Computed values

| formula | symmetry | system | theory | result |
|---|---|---|---|---|
| hardystonite (Ca2ZnSi2O7) | - | Bi substitutional on Zn (BiZn), sublattice concentration 1/4 | DFT (r2SCAN) | theoretical widest gap in the density of states around E_F 2.914 eV; theoretical E_gap (HOMO-LUMO) 1.256 eV |
| MnZnCr4S8 | F-43m, No. 216 | - | M06-HF | theoretical widest gap in the density of states around E_F 7.380 eV; theoretical E_gap (HOMO-LUMO) 7.380 eV; largest atomic spin magnetic moment 4.572 μB |
| LiScTi2O6 | R3, No. 146 | Hf substitutional on Ti (HfTi) (6-fold site), sublattice concentration 1/8 | r²SCAN+D3(BJ) | theoretical widest gap in the density of states around E_F 3.770 eV; theoretical E_gap (HOMO-LUMO) 3.770 eV |
| CdHg3Zn2Te6 | Pm, No. 6 | Bi substitutional on Te (BiTe) (site 3 of 6), sublattice concentration 1/12 | hybrid DFT (HSE06) | theoretical widest gap in the density of states around E_F 0.207 eV; theoretical E_gap (HOMO-LUMO) 0.000 eV |